Within r2SCAN+rVV10, Ni2Ir2S5 (P-1) is found to have an E_form of -0.49 eV per atom.
Within DFT (r2SCAN), CaSc2Si2 (P2/c) (remark: the magnetic order is undecided) is found to have a net magnetic moment μ of 0.13 μB per atom.
Within r2SCAN+rVV10, ZrAu2AsP (Pm) is found to have a net magnetic moment μ of 0.00 μB per atom.
CdGaAsO (P-3) was studied in PET-MAD, harmonic, on a structure that the potential relaxed and DFT didn't, where its wavenumber of the lowest-lying q = 0 optical phonon computed with an ML potential (negative for an unstable mode) equals 31 cm-1, its ω_max(Γ) (MLIP, no LO-TO splitting) equals 734 cm-1, its phonon ω_min over cell-doubling q (ML potential, < 0 if imaginary) equals 15 cm-1, its largest imaginary phonon frequency from a machine-learning potential (given as negative, 0 if none) equals 0 cm-1, its maximum phonon frequency (machine-learning potential) equals 736 cm-1 and its ⟨ωph⟩ (ML potential) equals 230 cm-1.
Within G0W0's levels and their symmetry (from r2SCAN, with HSE06's spin-orbit coupling), ScNiAs (Pnma) (start: r²SCAN) is found to have an energy margin of the topological classification (G0W0) of 0.90 eV and a signed inversion gap at the G0W0 level (negative when bands are inverted) of -1.30 eV.
Within r2SCAN+rVV10, LiAt (P63mc) is found to have a computed band gap of 3.75 eV.
Within DFT (r2SCAN), PtScO4 (I41md) is found to have an E_form of -1.84 eV per atom.
Sn3GeTe4 (R3m) was studied in r2SCAN+rVV10, where its mean atomic volume equals 30.8 Å³/atom.